Simulation summary

compound, case, functional, remark, result
monoclinic HfO₂, "Ta_Hf–N_O center, on the O site with 4 Hf neighbours at a mean 2.20 Å, net spin 1 μB at charge -1 and 2 μB at charge -2", HISS + one-dimensional multiphonon theory with HSE06 coupling, "the pair isn't bound at some charges; such values missed their lab check badly, and real capture can be far faster", direct multiphonon capture cross-section at 300 K (electron capture at charge -1) 1.5e-18 cm²
Si–O bond cleavage in Si(OH)F₂-OSi(OH)₃ (SiO₂ cluster model) by HF with H₃PO₄ in aqueous solution, "3 further explicit waters, etchant at 1 mol/L, its parts already together, an alternative to the lowest path found, associative path", ωB97M-V/SMD//B3LYP-D4, this method missed its lab check, Gibbs energy barrier at 25 °C (largest rise from the reactants or any minimum reached first) 39.7 kJ/mol
Ru(EtCp)2 adsorbed on bare hexagonal La2O3(0001), "coverage 0.83 per nm², intact", r²SCAN+rVV10, -, net Bader charge on the adsorbate -0.06 e; vacuum level shift on adsorption -0.37 eV
TiN(111) with NH adsorbed at 100% of the lattice positions that the next N atoms would occupy, "N atom (bonded to 2 H, and to Ti of the surface) of intact adsorbed NH2, coverage 1.08 per nm²", r²SCAN+rVV10, "an idealized termination; at best metastable, as a reacted form is lower; a bond of the surface opens", bond length N-H 1.01 Å; bond length N-Ti (to the surface) 1.92 Å; height above the adsorbate-free surface's top heavy atom 2.6 Å
amorphous InGaZnO₄ quenched at 3 K/ps, "O atom (neighbours Ga at 1.83 Å (which has 4 O), Zn at 1.98 Å (4 O), Zn at 2.04 Å (5 O), In at 2.63 Å (6 O)), defect-free, quenched sample 8, 1 eV broadening, energy scale calibrated to ZnO's measured peak", r²SCAN with half a core hole, such values missed their lab check; a learned potential made the glass, onset of the O K-edge absorption (where the cross-section reaches 0.25 Mb) 532.11 eV; centroid of the O K-edge absorption (over 528 to 548 eV) 538.78 eV; peak energy of the O K-edge absorption (1st of 2 peaks) 535.4 eV; peak energy of the O K-edge absorption (2nd of 2 peaks) 538.0 eV
OH-covered a-SiO₂ with 4.1 OH sites per nm², "reaction O-H* + O-Y(MeCp)2* → (O)2Y(MeCp)* + MeCpH (later ligand exchange; following O-H* + Y(MeCp)3 → O-Y(MeCp)2* + MeCpH; the grafted Y is bonded to one O and one OH of the surface), 1.45 nm² cell", HSE06-D3(BJ)//r²SCAN+rVV10, "r2SCAN+rVV10 missed its lab check on barriers; one patch of a glass that a learned potential made; the path ends above the lowest product, and the step's own rise may be far lower", "overall barrier (largest rise from any state to a later one, desorption included) 1.96 eV"
adsorbate-free Mo (110) facet, "surface Mo atom (bonded to 10 Mo, and to Cl of the adsorbate; level with the adsorbate-free surface's top heavy atom; one of 9 alike) beside reacted GeCl4 (split into Ge (on Mo) and 4 × Cl (on Mo)), coverage 0.89 per nm²", r²SCAN ΔSCF on r²SCAN+rVV10 geometries, "its lab check passed, but had no case like this; other products may be lower", "core-level Mo 3d5/2 binding energy (from the Fermi level, calibrated to one measured line) 227.70 eV; core-level Mo 3d5/2 binding-energy shift (relative to the substrate's own line) -0.20 eV; initial-state part of the Mo 3d5/2 shift (relative to the substrate's own line) -0.04 eV; final-state (screening) part of the Mo 3d5/2 shift (relative to the substrate's own line) -0.16 eV"
interstitial H in amorphous In-Sn-Zn-O with an In:Sn:Zn atomic ratio of 1:1:1, 150-atom sample no. 5, HISS + transition-state theory with r²SCAN prefactors, "a learned potential made the glass; the activation energy is too high, to judge by measurements on In-Ga-Zn oxides", "log10 of the defect's diffusivity in cm²/s (charge +1, at 100 °C) -21.6; log10 of the defect's diffusivity in cm²/s (charge +1, at 200 °C) -17.0; log10 of the defect's diffusivity in cm²/s (charge +1, at 300 °C) -13.9; log10 of the defect's diffusivity in cm²/s (charge +1, at 400 °C) -11.8"
H-decorated P_Si near the (001) Si–HfO₂ interface, "3.1 Å into the Si from interface 1, the upper (001) face of Si against HfO2", HISS, one site in one model; its depth differs with its charge; not checked against measurements, binding energy (positive if bound) relative to a free H atom (charge +1 before and after) 0.97 eV; binding energy (positive if bound) relative to a free H atom (charge 0 before and after) 2.11 eV; binding energy (positive if bound) relative to a free H atom (Fermi level at the VBM of Si) 3.54 eV; binding energy (positive if bound) relative to a free H atom (Fermi level at mid-gap of Si) 2.84 eV; binding energy (positive if bound) relative to a free H atom (Fermi level at the CBM of Si) 2.13 eV
silicon vacancy close to the interface between a SiO₂ overlayer and 4H-SiC(11̄00), "1.9 Å into the 4H-SiC from interface 1, at a site bonded to 4 C", TASK, one site in one model; the defect moves or rebonds away from this site; a broken-symmetry spin state; the same calculation in HSE06 missed its lab check, effective correlation energy U (charge -1) 0.49 eV
V_Zn + 2H complex near the amorphous HfO₂/amorphous InGaZn₄O₇ interface, 2.2 Å into the amorphous InGaZn4O7 from interface 1, HSE06, one site in one model; the defect moves or rebonds away from this site; includes a wider rearrangement of the stack; the passivant doesn't stay bonded at the defect; not checked against measurements, binding energy (positive if bound) relative to 2 separate atoms of interstitial H 5.8 Å into the amorphous InGaZn4O7 (Fermi level at the VBM of amorphous InGaZn4O7) 1.05 eV
bixbyite O₃Y₂, "Si_Y–N_O center, charge +3, C1 symmetry, local vibrational mode: the 4th highest of 5", r2SCAN, "its lab check passed, but had no case like this", isotope shift of the harmonic wavenumber (¹⁵N in place of ¹⁴N at the defect's N) -0.6 cm-1; isotope shift of the harmonic wavenumber (³⁰Si in place of ²⁸Si at the defect's Si) -4.4 cm-1